DFT results

At the HISS level, a Si dangling bond (backed by three Si, a centre of the Pb family) near the interface of SiO2 on (001) silicon (1.0 Å from interface 1 on the Si side) (remark: one site in one model; one charge is only metastable; the same calculation in HSE06 failed its lab check) shows a (+1/0) charge transition level above the Si VBM of -0.24 eV. At the r²SCAN level, a Si dangling bond (three Si back bonds) near the interface of Al-doped HfO2/SiO2/Si(001) (0.7 Å inside the Si from interface 4, where its bottom (001) surface meets SiO2) (remark: one site in one model; the same calculation in HSE06 failed its lab check) shows a (0/-1) charge transition level above the Si VBM of 0.68 eV.